{"formula": "R-3m RbLaSe2(0001) on P63/mmc WSe2(0001)", "xc": "r²SCAN+rVV10 with HSE06 band edges", "valence band step from WSe2 to RbLaSe2 [eV]": 1.01, "conduction band step from WSe2 to RbLaSe2 [eV]": 2.46}
{"formula": "BeO(10-10) [P6_3mc]/CrI3(0001) [R-3] stack", "xc": "r²SCAN+rVV10 with HSE06 band edges", "valence band step from CrI3 to BeO [eV]": -2.49, "conduction band step from CrI3 to BeO [eV]": 5.63}
{"formula": "SrHCl(101) [P4/nmm]/TaON(111) [P2_1/c] stack", "xc": "r²SCAN+rVV10 with HSE06 band edges", "valence band step from TaON to SrHCl [eV]": 0.0915, "conduction band step from TaON to SrHCl [eV]": 2.06}
{"formula": "RuP2(101) [Pnnm]/Si(100) [Fd-3m]", "xc": "r²SCAN+rVV10", "W_sep [J/m^2]": 2.56, "minimum interfacial distance [Å]": 2.20, "interface dipole Δ [eV]": 2.33e-05}
{"formula": "InSe(0001) [P-6m2]/ThO2(111) [Fm-3m]", "xc": "r²SCAN+rVV10", "W_sep [J/m^2]": 0.441, "minimum interfacial distance [Å]": 3.42, "interface dipole Δ [eV]": -0.285}
{"formula": "Ir(111) on Sr-ended SrHfO3(101) (orthorhombic perovskite structure)", "xc": "r²SCAN+rVV10", "equilibrium interface separation deq [Å]": 2.52}
{"formula": "R-3m CuGaO2(01-12) on P-4m2 InGaAs2(100) [zincblende (110)], fit 2", "xc": "r²SCAN+rVV10 with HSE06 band edges", "valence band step from InGaAs2 to CuGaO2 [eV]": -0.791, "conduction band step from InGaAs2 to CuGaO2 [eV]": 1.09}
{"formula": "orthorhombic yttrium zinc silicide Y2Zn5Si", "sg": "No. 63", "case": "(112) face", "xc": "DFT (r2SCAN)", "E_surf [J/m^2]": 1.40}